[r²SCAN] Fe3Co (No. 71): first-shell Fe bond distance (max.) = 2.496 Å
[r²SCAN] Y2FeCoGe4 (C2), +1.5% biaxial strain in the (001) plane: first-shell Fe bond distance (max.) = 2.381 Å, out-of-plane strain normal to (001) = -1.731 %